formula  system  functional  remark  avg. effective CN of Si  average Si bond length [angstrom]  average Bader charge of Si [e]  average change in bond vectors far from the dopants [angstrom]
unsupported 6-cation-layer ZrO2 (-111) slab cleaved from the monoclinic P21/c phase  bare, doped with 1 Si for Zr per 44 Å² cell, dopants in the middle layers  r2SCAN+rVV10  not checked against measurements  4.0  1.669  3.19  0.08